With CCSD(T)//ωB97X-D3(BJ), we obtain for electron-impact cracking of TiCl2I gas to TiClI⁺ + Cl + 2e⁻ (remark: not checked against measurements) a 0 K thermochemical threshold energy of 12.43 eV.